Calculated properties

r²SCAN molecular dynamics run on rearranged form of amorphous SiO2 with OH, recoil ejection of H from the surface, H recoil perpendicular to and away from the surface, outermost site, 1 H–O surface bond, cell area 1.45 nm², 0 K (remark: not checked against measurements; a learned potential made the glass) finished: outward kinetic energy left to the H once it has escaped (estimated after a recoil of 7.065 eV) = 0.13 eV, outward kinetic energy left to the H once it has escaped (estimated after a recoil of 7.976 eV) = 1.39 eV
r2SCAN meta-GGA run on indium gallium oxide (amorphous, 1 In per 2 Ga), O atom (bonded to 3 Ga; 2.84 Å from the defect) at an O vacancy (charge 0; the missing O was bonded to 2 In and 2 Ga; nearest metals Ga at 1.5 Å, In at 1.9 Å, In at 2.3 Å, Ga at 2.5 Å and Ga at 3.4 Å) (remark: such values missed their lab check; a learned potential made the glass) finished: quadrupole coupling C_Q of ¹⁷O = 6.12 MHz, field-gradient asymmetry η = 0.53
RPBE//rev-vdW-DF2 run on the reaction Al(CH3CH(CH2)CH3)Br2* → Al(CH3CH(CH2)CH3)Br* + Br* on Al-terminated Al3Ti(110) (remark: this method puts whole depositions too far uphill) finished: reaction energy (each species adsorbed separately) = -0.05 eV
r²SCAN+rVV10 run on silicon oxycarbide (amorphous, 9 at% C, 0 at% H, model formula Si42C10O64), one He atom, static structure, most stable location in one simulation box, center-to-nearest-atom distance in undisturbed glass: 2.94 Å, shortest contact: He···O 2.94 Å (remark: the glass is a bond-switching model) finished: harmonic wavenumber of the guest with the glass held still (highest mode) = 130 cm-1, harmonic wavenumber of the guest with the glass held still (2nd highest mode) = 100 cm-1, harmonic wavenumber of the guest with the glass held still (3rd highest mode) = 60 cm-1
HSE06 hybrid DFT run on InGaZnO4 (IGZO) (P2/m), Hf atom occupying an In lattice site adjacent to an O self-interstitial, Ga and Zn ordered in rows, charge 0, spin 1/2, on the In site with 6 O at a mean 2.19 Å, about Cs symmetry, nucleus: Hf with 7 O at 2.08 to 2.19 Å, part of the defect, 2.08 Å from the atom with the most spin (remark: this charge is never the stable one; the isotropic part lacks core polarization) finished: principal ¹⁷⁷Hf hyperfine value (smallest in size) = -27.6 MHz, principal ¹⁷⁷Hf hyperfine value (middle in size) = -28.2 MHz, principal ¹⁷⁷Hf hyperfine value (largest in size) = -30.7 MHz
DFT-LDA run on ZrO2:Gd (6.25 cat%) in the monoclinic P21/c phase with compensating V_O on 1.56% of sites, film constrained in plane to the (001) net of the polar phase, biaxially strained by 0%, own lowest-energy orientation, alloy modeled by one Zr30Gd2O63 SQS (remark: not checked against measurements) finished: energy relative to the polar Pca21 film = -19.8 meV per formula unit
ωB97X-D3(BJ) run on gaseous Ru(OSi(NH2)3)Cp(CO)2 finished: dipole moment = 3.59 D
r²SCAN+rVV10 run on bare Cu(111), C atom (bonded to H and 2 N; C-N 1.32 to 1.34 Å) of intact adsorbed 1,2,4-triazole, coverage 1.14 per nm² finished: bond length C-H = 1.08 Å, height above the adsorbate-free surface's top heavy atom = 4.2 Å
HSE06-D3//r²SCAN+rVV10 run on H2S on P-dimer-terminated InP(100)-(2×2) with an H coverage of one per dimer, 0.72 intact molecules per nm² (remark: not checked against measurements) finished: adsorption energy (negative if bound) = -0.45 eV
r²SCAN+rVV10 with HSE06 band edges run on rhombohedral Sb2Te3 (R-3m), interstitial Si, with the pure elements as reservoirs (remark: an unsure finite-size correction; a lower state may be missing; not checked against measurements) finished: formation energy with Fermi level in mid gap = 1.62 eV, most stable charge with Fermi level in mid gap = 2 e
r²SCAN ΔSCF on HSE06 geometries run on SiO2 on Si(001) under 1.5% biaxial tension, O atom (bonded to 2 Si at 1.56 to 1.75 Å with an angle of 161°; 2.3 Å from the defect's centre; 4.9 Å into the amorphous SiO2 from the interface) at interstitial H (charge -1; 5.3 Å into the amorphous SiO2 from the interface) in a stack (remark: atoms' shifts narrowly missed their lab check; one small model of the interface) finished: core-level O 1s binding-energy shift (relative to the same atom without the defect) = -2.74 eV
transition-state theory on rev-vdW-DF2//r²SCAN+rVV10 (no better than guessing on published processes) run on adsorbate-free TiN(100) paired with non-crystalline SiO2 bearing 4.1 OH per square nanometre, initial uptake of (2,4-dimethylpentadienyl)(ethylcyclopentadienyl)ruthenium after the inhibitor butylphosphonic acid (100 Pa; a layer with a one-molecule gap in each cell wherever it stays), precursor partial pressure 10 Pa (remark: this method missed its lab check on sticking probabilities; first steps on ideal surfaces, not a film's selectivity; one patch of a glass that a learned potential made; the slab has a lower form; this approach missed its lab check on selectivity; uptake on SiO2 is rough; uptake on TiN(100) may be too low) finished: log10 of the uptake rate on TiN(100) over that on SiO2 (150 °C) = -45.3, log10 of the uptake rate on TiN(100) over that on SiO2 (250 °C) = -37.0, log10 of the uptake rate on TiN(100) over that on SiO2 (350 °C) = -31.2